{"compound": "amorphous Ga-Zn-O with Ga:Zn = 1:1", "system": "Zn atom (bonded to 3 O and 1 H; to 4 O without the defect; 1.75 Å from the defect) at interstitial H (charge -1; as H on metal; nearest metals Ga at 1.6 Å, Zn at 1.7 Å, Zn at 2.7 Å, Ga at 2.7 Å and Ga at 3.2 Å)", "method": "r2SCAN", "remark": "such values missed their lab check; a learned potential made the glass; usually not the lowest form at this charge; includes a lasting rearrangement of the glass", "nuclear quadrupole coupling constant C_Q of ⁶⁷Zn [MHz]": 33.1, "electric-field-gradient (EFG) asymmetry η": 0.49}
{"compound": "amorphous In-Zn-O with In:Zn = 1:2", "system": "Zn atom (bonded to 4 O at 1.91 to 2.01 Å), sample 5, generated by quenching, no defect introduced", "method": "r²SCAN with semicore states", "remark": "such values missed their lab check; a learned potential made the glass", "nuclear quadrupole coupling constant C_Q of ⁶⁷Zn [MHz]": -18.2}
{"compound": "amorphous indium gallium zinc oxide with an atomic ratio of In:Ga:Zn = 1:1:2", "system": "Zn atom (bonded to 4 O at 1.90 to 2.03 Å) (the higher in coupling of 2 such), sample 8, generated by quenching, no defect introduced", "method": "r²SCAN with semicore states", "remark": "such values missed their lab check; a learned potential made the glass", "nuclear quadrupole coupling constant C_Q of ⁶⁷Zn [MHz]": -17.8}
{"compound": "amorphous In-Ga-Zn oxide (In:Ga:Zn = 1:1:4)", "system": "Zn atom (bonded to 4 O; 3.88 Å from the defect) at an O vacancy (charge +2; the missing O was bonded to 1 In and 2 Zn; nearest metals Zn at 1.9 Å, Zn at 2.2 Å, Zn at 2.6 Å, In at 3.0 Å and In at 3.4 Å)", "method": "r2SCAN", "remark": "such values missed their lab check; a learned potential made the glass", "nuclear quadrupole coupling constant C_Q of ⁶⁷Zn [MHz]": -15.2, "electric-field-gradient (EFG) asymmetry η": 0.67}